Simulation summary

L10 NiFe in P4/mmm, +3.6% shear strain between [110] and [001]
functional: DFT (PBEsol)
calculated band gap: 0.00 eV

S1 Sb2 Te2 in #156
functional: PET-MAD-S 1.6+D3(BJ) (machine-learned potential)
remark: without LO-TO splitting
top zone-centre optical mode: 241 cm⁻¹

Ag1 Bi1 O2 in #166
functional: DFT (PBE)
electron effective mass m*: 0.44 m₀

SnPbGe2Si16 in Pm, +3% biaxial strain in the (001) plane
functional: DFT (PBE)
d_max from Ge to its first coordination shell: 2.484 Å
out-of-plane strain normal to (001): -1.070 %

4H-ZnS, initial structure: P63mc
functional: MACE-MPA-0 (machine-learned potential)
isotropic shear modulus μ (Hill approximation): 30.82 GPa
E_VRH: 80.56 GPa
structural energy difference relative to the R3m form: -0.93 meV/atom
expt.: ZnS (cubic, F-43m): shear modulus = 33 GPa (polycrystal, 293 K, isotropic average from single-crystal data); ZnS (phase not stated): Young's modulus = 75 GPa (single crystal)

As1 Nb3 P5 Ta3 in #8
functional: PET-MAD-S 1.6 (machine-learned potential)
remark: without LO-TO splitting
top zone-centre optical mode: 387 cm⁻¹

Al1 As3 In2 in #119, uniaxially strained by -3% along [110]
functional: DFT (r2SCAN)
strain energy E_s: 4.358 meV/atom
σ (uniaxial, tension positive): -1.683 GPa

SnGeSi4N8 in Pm, +1.5% uniaxial strain along [001]
functional: SevenNet-0 (machine-learned potential)
mean atomic volume: 12.0 Å³/atom

B4 N1 P1 Sb2 in #160, under 1 GPa
functional: DFT (PBEsol)
unit-cell edge length a: 3.364 Å
cell parameter along the c axis: 32.62 Å
theoretical density: 5.169 g cm⁻³
mean distance to the closest neighbouring atom: 1.919 Å
d_avg (B site to first-shell neighbours): 2.044 Å

Cr1 K1 La1 O4 in #65, spin polarization neglected
functional: DFT (PBE)
N(E) within ~0.4 eV of E_F: 0.605 states/eV per atom
energy referenced to the state obtained from a ferromagnetic (FM) initial guess: 481.6 meV per Cr atom

FeNi3CuAl3 in P4mm
functional: DFT (PBE)
mean atomic volume: 11.8 Å³/atom

Er1 O8 V2 Y1 in #82, +3% (001) biaxial strain, out-of-plane dimension fixed
functional: MACE-MPA-0+D3(BJ) (machine-learned potential)
strain energy E_s: 22.98 meV/atom
average of the two in-plane principal stresses (tension taken as positive): 9.538 GPa

Bi3 S6 Sb1, sheet
functional: hybrid DFT (HSE06)
remark: doubtful
electron affinity χ: 5.10 eV

Ge1 Hf1 O4 in #88, uniaxially strained by -1.5% along [100]
functional: HSE06@PBE
calculated minimum direct energy gap: 5.985 eV

H2 O1 in #102, ε = +3.6% along [001], all other strain components zero
functional: hybrid DFT (HSE06)
calculated minimum direct energy gap: 7.512 eV
expt.: unstrained H2 O1 (ice, P63/mmc): optical gap = 7.4 eV (ultraviolet absorption edge)

As1 Be1 Li1 in #129
functional: HSE06@PBE
calculated band gap: 1.66 eV